DFT results

| Crystal | System | Functional | Shortest bond from adsorbate Zr to surface Co [Å] |
|---|---|---|---|
| Zr(NMe2)4 adsorbed on bare Co(0001) | coverage 0.68 per nm², intact | rev-vdW-DF2 | 2.59 |